DFT results

| Crystal | Space group | System | Method | Remark | Result |
|---|---|---|---|---|---|
| AuO | P21/c | (110) surface, 10.9 Å film | r2SCAN | - | ⟨dNN⟩ 2.010 angstrom; extent of the slab's atomic coordinates along the surface normal 9.166 angstrom; shortest nearest-neighbor distance 1.958 angstrom |
| La5NS4 | I4/mmm | (110) surface, 8.6 Å film | HISS | - | near-Fermi-level density of states (DOS, window half-width ≈ 0.2 eV) 0.276 states/eV per atom |
| Sr2Nb2O7 | Cmc21 | - | PBEsol | - | directional harmonic mean hole mass ⟨1/mh*⟩⁻¹ 1.851 mₑ |
| tetragonal HfVGa | P4/nmm, No. 129 | - | r2SCAN-L | - | near-Fermi-level density of states (DOS, window half-width ≈ 0.2 eV) 0.835 states/eV per atom |
| tetragonal Hf3FeRh2 | P4/mmm, No. 123 | - | PET-OMat-S (machine-learned potential) | without LO-TO splitting | highest Γ-point phonon frequency 200 cm-1 |
| Zr2S | Cmcm | - | r2SCAN | - | unit cell dimension a 3.444 angstrom; b 5.967 angstrom; c lattice constant 11.93 angstrom; density 5.812 g cm⁻³; ⟨dNN⟩ 2.654 angstrom; mean nearest-neighbour (NN) distance of zirconium for a coordination number of 3 2.655 angstrom |
| tetragonal NbRu3Si2 | P4/mmm, No. 123 | neutral Ru-on-Si antisite defect, 24-atom supercell, elemental reference states | r2SCAN | - | E_form 2.6 eV |
| tetragonal Y8Si5As | I-4, No. 82 | neutral vacant Y site (site 2 of 2), 28-atom simulation cell | HSE03 | - | near-Fermi-level density of states (DOS, window half-width ≈ 0.4 eV) 0.297 states/eV per atom |
| Ga2AsSb | P21 | - | r2SCAN | - | unit cell dimension a 4.046 angstrom; b 7.492 angstrom; c lattice constant 5.843 angstrom; density 6.636 g cm⁻³; ⟨dNN⟩ 2.658 angstrom; angle between the a and c axes of the conventional cell 108.2 deg |
| orthorhombic AgSn5 | Fmmm, No. 69 | neutral vacant Ag site, Ag-rich case, periodic cell with 24 atoms | LDA | doubtful: it includes the strain energy of another functional's geometry | E_form 0.2 eV |
| Mg5Rh4In | P4/mmm | - | PBEsol | - | E_form -0.4 eV per atom |
| (11-20)-oriented rhombohedral Sc4Pt2AuAg surface | R-3m, No. 166 | t_film = 7.0 Å | LDA | doubtful: it includes the strain energy of another functional's geometry | surface formation energy 1.5 J m⁻² |